DFT results

MgNiIn₄Al₄F₃₀(1-10) (P-1) / r2SCAN+rVV10 (remark: about 0.7 eV more on a face of like energy) / semilocal ionisation energy 9.15 eV / semilocal electron affinity 8.48 eV
iron nickel arsenide FeNiAs₂ (Pmma) / r²SCAN / shear modulus 59 GPa / Young's modulus 151 GPa
Re3Co (P63/mmc), (0001) surface / RPBE / adsorption energy of N by RPBE -1.17 eV
thallium antimony sulfide (R-3) / r²SCAN / bulk modulus 20 GPa
europium zirconium tungsten oxide EuZr₆WO₁₆ (I-4m2) / r²SCAN (remark: the magnetic order is undecided) / largest atomic moment 6.27 μB / magnetisation 0.25 T / lead of parallel spins over the best other order 5 meV per magnetic atom
Na₂BiSbSe₄ (P2/m) / r2SCAN+rVV10 / net moment 0.00 μB per atom
Fe₄Sb₅Te₃(001) (P1) / r²SCAN / surface energy 0.57 J/m²
hafnium oxide Hf₈O₁₅ (P1) / DD-r2SCANH with spin-orbit coupling / calculated band gap 2.81 eV
NaNi₁₈CuIn₄₁ intermetallic (P1) / r²SCAN / volume 19.2 Å³ per atom
cadmium indium telluride Cd₂In₂Te₅ (C2), (40-3) surface / the study of adsorption in HSE06 (starting from r2SCAN+rVV10's structures) / adsorption energy of O by HSE06 2.02 eV / adsorption energy of S by HSE06 0.50 eV / adsorption energy of O less that of S by HSE06 1.52 eV
Mg₇Zn₈AlOF₃₁ (Cm) / r2SCAN+rVV10 / volume 11.0 Å³ per atom
orthorhombic zinc silicon nitride (Pna2₁) / r²SCAN / shear modulus 127 GPa / Young's modulus 318 GPa
Cu₂InBS₄ (I-4) / r2SCAN+rVV10 / volume 17.3 Å³ per atom
magnesium zinc telluride MgZnTe₂ (I-42d) / derived from a search for surface states (r2SCAN+rVV10) (remark: may differ on a face or cut of like energy) / share of the crystal's semilocal gap that the face keeps 100 %
La₃SmInBiAs₃ (P4/nmm) / r²SCAN / volume 30.1 Å³ per atom
copper rhenium oxide Cu₅Re₂O₁₀ (P-1) / r²SCAN / largest atomic moment 0.29 μB / magnetisation 0.04 T / size of the spin polarisation at Fermi level 91 % / lead of parallel spins over the best other order 7 meV per magnetic atom
MgAl₂GeP₄ (I-4) / HSE06 / calculated band gap 1.96 eV
potassium strontium nickel germanide KSr₂Ni₅Ge₅ (P4/nmm) / r2SCAN+rVV10 / density 5.93 g/cm³ / energy above competing phases 32 meV/atom / cohesive energy 4.26 eV/atom / states at Fermi level 0.62 per eV per atom
calcium magnesium selenide Ca₃MgSe₄ (Cmmm) / HSE06 / calculated least direct gap 3.11 eV / calculated band gap with spin-orbit coupling 2.97 eV
molybdenum rhenium iridium boride Mo₂ReIr₂B₃ (R3m) / r²SCAN / energy of formation -0.11 eV per atom
KGe₃P₃ (Pnma) / r2SCAN+rVV10 / mean surface energy of the equilibrium shape 0.59 J/m² / share of the equilibrium shape on its main form of face 33 % / flatness of the equilibrium shape 1.78 / elongation of the equilibrium shape 1 / sphericity of the equilibrium shape 0.87 / formation energy of a 5 nm particle -0.134 eV per atom
radium titanium oxide RaTiO₃ (P4mm), (211) surface / r2SCAN+rVV10 / surface energy 1.09 J/m²
Ni₃Cu₂ intermetallic (R-3m), (0001) surface / RPBE / adsorption energy of H by RPBE -0.11 eV / adsorption energy of OH by RPBE 0.48 eV / adsorption energy of H less that of OH by RPBE -0.59 eV
Co2ZnGa4Ge (Pm), (110) surface, no spin / r2SCAN+rVV10 (remark: perhaps lowered by a distortion) / surface energy 1.36 J/m²
Ta2C (P63mc) / PBEsol / density 15.17 g/cm³ / energy above competing phases 38 meV/atom / states at Fermi level 0.30 per eV per atom [experiment: TaC0.50 (alloy, β (hexagonal Ta2C)): density 15.05 g/cm³]
magnesium vanadium sulfide Mg₃VS₄ (P-3m1) / r2SCAN+rVV10 / shear modulus 60 GPa / Young's modulus 145 GPa
HfNb₈WC₈H₂(201) (Cm) / r²SCAN / surface energy 1.76 J/m²
TaPd₂ intermetallic (C2/m) / r²SCAN / net moment 0.00 μB per atom
Ba₂PF (R-3m) / r²SCAN / density 4.65 g/cm³ / energy above competing phases 100 meV/atom / cohesive energy 4.33 eV/atom
NiAl2GeO6 (R3) / HSE06 / bulk modulus in HSE06 239 GPa / shear modulus in HSE06 134 GPa / Young's modulus in HSE06 338 GPa
vanadium tungsten carbide VW₃C₄ (P6₃/mmc) / r²SCAN / bulk modulus 373 GPa
Sc₅Os₄Ga intermetallic (Cmmm) / r²SCAN / energy of formation -0.48 eV per atom